Calculated properties

HfMnGa in P63/mmc was studied in r2SCAN meta-GGA, where its Ga 4p electron count per atom (filled states) equals 2.7 and its normalized first moment of the occupied Ga 4p projected density of states about E_F equals -2.84 eV.
Ti3Ta2MoB4 in Amm2 was studied in r2SCAN meta-GGA, where its Ti 3d electron count per atom (filled states) equals 2.9, its normalized first moment of the occupied Ti 3d projected density of states about E_F equals -1.61 eV, its Ta 5d electron count per atom (filled states) equals 4.0, its normalized first moment of the occupied Ta 5d projected density of states about E_F equals -2.53 eV, its Mo 4d electron count per atom (filled states) equals 5.2 and its normalized first moment of the occupied Mo 4d projected density of states about E_F equals -2.61 eV.
Within r2SCAN+rVV10, Zn2AuGaTe4 in I-42m is found to have a Ga 4p electron count per atom (filled states) of 1.9, a Te 5s electron count per atom (filled states) of 1.8, a tellurium 5s band centre (filled states only, valence band top at zero) of -11.61 eV, a Te 5p electron count per atom (filled states) of 4.7 and a tellurium 5p band centre (filled states only, valence band top at zero) of -3.01 eV.
monoclinic iridium palladium germanide IrPdGe2 in P21/m, monoclinic was studied in r2SCAN meta-GGA, where its Ge 4p electron count per atom (filled states) equals 2.6 and its normalized first moment of the occupied Ge 4p projected density of states about E_F equals -4.09 eV.
Within r2SCAN meta-GGA, monoclinic intermetallic Pd2AgAl8 in C2/m, monoclinic is found to have a Pd 4d electron count per atom (filled states) of 9.3, a normalized first moment of the occupied Pd 4d projected density of states about E_F of -4.62 eV, an Ag 4d electron count per atom (filled states) of 9.7, a normalized first moment of the occupied Ag 4d projected density of states about E_F of -6.21 eV, an Al 3p electron count per atom (filled states) of 2.2 and a normalized first moment of the occupied Al 3p projected density of states about E_F of -4.27 eV.
Within r2SCAN+U, Cs2KU2Si4O14 in P2/m is found to have a Cs 5p electron count per atom (filled states) of 5.9, a cesium 5p band centre (filled states only, valence band top at zero) of -8.96 eV, a K 3p electron count per atom (filled states) of 6.0, a potassium 3p band centre (filled states only, valence band top at zero) of -13.63 eV, a U 6d electron count per atom (filled states) of 1.5 and a uranium 6d band centre (filled states only, valence band top at zero) of -5.17 eV.
orthorhombic strontium gold phosphide Sr6Au5P in Immm, orthorhombic was studied in r2SCAN meta-GGA, where its Au 5d electron count per atom (filled states) equals 9.9, its normalized first moment of the occupied Au 5d projected density of states about E_F equals -4.60 eV, its P 3p electron count per atom (filled states) equals 4.9 and its normalized first moment of the occupied P 3p projected density of states about E_F equals -2.04 eV.
orthorhombic barium bismuth aluminum telluride Ba2BiAlTe5 in Cmc21, orthorhombic was studied in r2SCAN+rVV10, where its Te 5s electron count per atom (filled states) equals 1.8, its tellurium 5s band centre (filled states only, valence band top at zero) equals -10.06 eV, its Te 5p electron count per atom (filled states) equals 4.8 and its tellurium 5p band centre (filled states only, valence band top at zero) equals -1.53 eV.
Within r2SCAN+rVV10, rhombohedral rubidium cerium titanium telluride Rb3Ce3TiTe8 in R-3m, rhombohedral is found to have a Rb 4p electron count per atom (filled states) of 6.0, a rubidium 4p band centre (filled states only, valence band top at zero) of -11.74 eV, a Ce 5d electron count per atom (filled states) of 1.8, a Ce 4f electron count per atom (filled states) of 1.2, a cerium 4f band centre (filled states only, valence band top at zero) of -0.15 eV and a Ti 3d electron count per atom (filled states) of 2.6.
Within r2SCAN+rVV10, trigonal CdTlAsBr6 in P312, trigonal is found to have a Tl 6s electron count per atom (filled states) of 2.0, a thallium 6s band centre (filled states only, valence band top at zero) of -3.52 eV, a Tl 6p electron count per atom (filled states) of 0.8, a Cd 4d electron count per atom (filled states) of 10, a cadmium 4d band centre (filled states only, valence band top at zero) of -7.65 eV and an As 4s electron count per atom (filled states) of 2.0.
Sc3Rh4Al in R-3m was studied in r2SCAN meta-GGA, where its Sc 3d electron count per atom (filled states) equals 1.8, its normalized first moment of the occupied Sc 3d projected density of states about E_F equals -2.87 eV, its Rh 4d electron count per atom (filled states) equals 8.4, its normalized first moment of the occupied Rh 4d projected density of states about E_F equals -3.01 eV, its Al 3p electron count per atom (filled states) equals 2.2 and its normalized first moment of the occupied Al 3p projected density of states about E_F equals -3.59 eV.
Within r2SCAN+rVV10, triclinic C13H5ClO9Ru3 in P-1, triclinic is found to have an O 2p electron count per atom (filled states) of 4.4, an oxygen 2p band centre (filled states only, valence band top at zero) of -6.46 eV, a Cl 3p electron count per atom (filled states) of 5.4 and a chlorine 3p band centre (filled states only, valence band top at zero) of -2.84 eV.
Within r2SCAN meta-GGA, tetragonal intermetallic Ni4AuAl5 in P4/mmm, tetragonal is found to have a Ni 3d electron count per atom (filled states) of 9.0, a normalized first moment of the occupied Ni 3d projected density of states about E_F of -2.44 eV, an Au 5d electron count per atom (filled states) of 9.6, a normalized first moment of the occupied Au 5d projected density of states about E_F of -5.98 eV, an Al 3p electron count per atom (filled states) of 2.4 and a normalized first moment of the occupied Al 3p projected density of states about E_F of -4.70 eV.
BaLaGaO4 in P21/m was studied in r2SCAN meta-GGA, where its Ba 5p electron count per atom (filled states) equals 5.9, its barium 5p band centre (filled states only, valence band top at zero) equals -10.77 eV, its La 5d electron count per atom (filled states) equals 1.2, its lanthanum 5d band centre (filled states only, valence band top at zero) equals -2.02 eV, its La 4f electron count per atom (filled states) equals 0.2 and its lanthanum 4f band centre (filled states only, valence band top at zero) equals -1.22 eV.
monoclinic intermetallic Ni6Ga3Al in P21/m, monoclinic was studied in r2SCAN meta-GGA, where its Al 3p electron count per atom (filled states) equals 2.4 and its normalized first moment of the occupied Al 3p projected density of states about E_F equals -4.54 eV.
trigonal indium hafnium fluoride In2HfF6 in P-3m1, trigonal was studied in r2SCAN+rVV10, where its F 2p electron count per atom (filled states) equals 5.5 and its fluorine 2p band centre (filled states only, valence band top at zero) equals -6.20 eV.
Mg4HfNb3N8 in R-3m was studied in r2SCAN meta-GGA, where its Hf 5d electron count per atom (filled states) equals 2.2, its normalized first moment of the occupied Hf 5d projected density of states about E_F equals -5.15 eV, its Nb 4d electron count per atom (filled states) equals 3.2, its normalized first moment of the occupied Nb 4d projected density of states about E_F equals -4.67 eV, its N 2p electron count per atom (filled states) equals 4.4 and its normalized first moment of the occupied N 2p projected density of states about E_F equals -4.60 eV.
Within r2SCAN meta-GGA, monoclinic indium iridium oxide InIrO4 in P2/c, monoclinic is found to have an O 2p electron count per atom (filled states) of 4.8 and a normalized first moment of the occupied O 2p projected density of states about E_F of -4.17 eV.
Ba2MgGa3Al4 in P-4m2 was studied in r2SCAN meta-GGA, where its Al 3p electron count per atom (filled states) equals 2.4 and its normalized first moment of the occupied Al 3p projected density of states about E_F equals -2.82 eV.
Within r2SCAN meta-GGA, orthorhombic intermetallic Ni6In2AlSn3 in Pmm2, orthorhombic is found to have a Ni 3d electron count per atom (filled states) of 8.9, a normalized first moment of the occupied Ni 3d projected density of states about E_F of -2.11 eV, an In 5s electron count per atom (filled states) of 1.2, a normalized first moment of the occupied In 5s projected density of states about E_F of -6.17 eV, an In 5p electron count per atom (filled states) of 2.3 and a normalized first moment of the occupied In 5p projected density of states about E_F of -3.74 eV.
Within r2SCAN meta-GGA, orthorhombic intermetallic Ac2PtZn3 in Pmm2, orthorhombic is found to have a Zn 3d electron count per atom (filled states) of 9.9 and a normalized first moment of the occupied Zn 3d projected density of states about E_F of -7.45 eV.
Within r2SCAN meta-GGA, ScNbRu2 in Fm-3m is found to have a Sc 3d electron count per atom (filled states) of 1.8, a normalized first moment of the occupied Sc 3d projected density of states about E_F of -2.83 eV, a Nb 4d electron count per atom (filled states) of 4.0, a normalized first moment of the occupied Nb 4d projected density of states about E_F of -3.19 eV, a Ru 4d electron count per atom (filled states) of 7.4 and a normalized first moment of the occupied Ru 4d projected density of states about E_F of -2.96 eV.
monoclinic intermetallic Y2Ni2Ir in C2/c, monoclinic was studied in r2SCAN meta-GGA, where its Y 4d electron count per atom (filled states) equals 2.1, its normalized first moment of the occupied Y 4d projected density of states about E_F equals -2.52 eV, its Ni 3d electron count per atom (filled states) equals 8.9, its normalized first moment of the occupied Ni 3d projected density of states about E_F equals -1.93 eV, its Ir 5d electron count per atom (filled states) equals 8.1 and its normalized first moment of the occupied Ir 5d projected density of states about E_F equals -2.81 eV.
hexagonal intermetallic IrPd2Zn3Ga3 in P-62m, hexagonal was studied in r2SCAN meta-GGA, where its Ir 5d electron count per atom (filled states) equals 8.1, its normalized first moment of the occupied Ir 5d projected density of states about E_F equals -3.22 eV, its Pd 4d electron count per atom (filled states) equals 9.4, its normalized first moment of the occupied Pd 4d projected density of states about E_F equals -3.48 eV, its Zn 3d electron count per atom (filled states) equals 10 and its normalized first moment of the occupied Zn 3d projected density of states about E_F equals -7.53 eV.